Computed values

Crystal	Symmetry	System	Functional	Remark	Surface energy σ [J/m2]	expt.
HfZn2Al	P4/mmm	(221) surface	GGA-PBEsol	-	2.03	-
AlMgPS	R3m	(01-18) surface plane	r²SCAN	-	0.82	-
BeHfSi	P63/mmc	(20-23) surface plane	r²SCAN	-	2.24	-
AlGa2Sc	P4/mmm	(221) surface plane	r²SCAN	-	1.18	-
lepidocrocite (FeO2H)	Cmc21	(100) surface plane	r²SCAN+U+rVV10	-	1.58	FeO2H (lepidocrocite (γ), Cmcm): mean surface energy = 0.62 J/m² (surface enthalpy, unhydrated surface)
MgCdAs4	F222	(010) surface	r²SCAN+rVV10	-	0.67	-
BeSiSb2	I-42d	(213) surface	r²SCAN+rVV10	may be polar	1.07	-
MnKTe2	I-4m2	(110) surface plane	r²SCAN	-	0.08	-
In16O17	I-4m2	(101) surface	r²SCAN	may be polar	0.76	-
HgLi2	P6222	(10-10) surface plane	r²SCAN	-	0.60	-
SnGaNaN2	P63mc	(10-11) surface plane	r²SCAN	may be polar	1.41	-
BiDy3Cs4S8	R-3m	(0001) surface plane	r²SCAN	-	0.42	-
C15 Mg2La	-	(100) surface plane	r²SCAN	-	0.91	-
Hf5Ga2In2O16	C2/m	(001) surface plane	r²SCAN	-	0.95	-
alpha-PbF2	Pnma	(110) surface plane	r²SCAN+rVV10	-	0.46	-
MoTeSe	Pm	(001) surface plane	r²SCAN+rVV10	-	0.17	-
AlNb6Ti	R-3m	(13-41) surface plane	GGA-PBEsol	-	2.44	-
TiGe3O8	Immm	(001) surface plane	r²SCAN	-	0.83	-
BiLiCs2O3	Pnma	(100) surface plane	r²SCAN	-	0.15	-
ZnBe3Se4	P-43m	(100) surface	r²SCAN	-	0.78	-
SnZnAs2	P-42c	(110) surface plane	r²SCAN+rVV10	-	0.80	-
Bi8SiF6	P1	(10-1) surface plane	r²SCAN	-	0.11	-
TaTiYO6	P-3	(01-12) surface plane	r²SCAN	-	0.90	-
CoO2	Pbcn	(111) surface plane	r²SCAN	-	1.43	-
Sn4InSr	Cmmm	(100) surface plane	GGA-PBEsol	-	0.45	-
SnAu3CsSi2Te6	P3	(10-10) surface plane	r²SCAN+rVV10	-	0.22	-
Ni4FeGd	Pmma	(102) surface plane	r²SCAN	-	2.04	-
ZrY3O6	R-3	(11-20) surface plane	r²SCAN	-	1.11	-
Rb2BrCl5	Pmc21	(010) surface	r²SCAN+rVV10	-	0.20	-
PoTe	P2	(100) surface	r²SCAN+rVV10	-	0.27	-
MgSr2TeO6	R-3m	(01-12) surface plane	r²SCAN	-	0.87	-
Zn3Cu11GeS15	Cm	(001) surface plane	r²SCAN	-	0.37	-